r²SCAN gives a sheet of BiSbSeTe2 in R3m (2 layers) (remark: doubtful) an ionization energy of 4.95 eV.

PBE+D4 predicts that the (100) surface of beta-Ga2O3 in C2/m (18.2 Å film) has an ionization energy of 7.03 eV.

HSE06 gives the (11-20) face of CdHgTe2 in P3m1, no. 156 (film thickness 11.7 Å) an ionization energy of 5.65 eV.

PBEsol predicts that the (010) face of orthorhombic magnesium germanium nitride (film thickness 9.9 Å) has an ionization energy of 5.53 eV.

LDA predicts that the (11-20) face of InGaAlAs3 in P3m1, no. 156 (film thickness 8.3 Å) has an ionization energy of 5.20 eV.

PBEsol predicts that the (010) surface of Ba2Sn in Pnma (11.1 Å film) has an ionization energy of 2.49 eV.

rSCAN predicts that the (11-20) face of thallium bismuth disulfide in R-3m, no. 166 (film thickness 4.1 Å) has an ionization energy of 5.21 eV.

LDA predicts that the (110) face of MgZnO2 in P4/mmm, no. 123 (film thickness 8.5 Å) has an ionization energy of 4.86 eV.

LDA predicts that a sheet of SnBiSbTe4 in R3m (2 layers) has an ionization energy of 4.94 eV.

LDA gives the (100) face of BCT-zinc monoxide (film thickness 8.3 Å) an ionization energy of 5.89 eV. In the lab, ZnO (P63mc) shows an ionisation energy of 7.82 eV (photoemission threshold).

AM05 predicts that the (110) face of anatase hafnium(IV) oxide (film thickness 7.1 Å) has an ionization energy of 5.77 eV.

LDA gives a freestanding sheet of bismuthinite (bismuth sulphide) in Pnma, no. 62 (layer number N = 1) an ionization energy of 6.25 eV.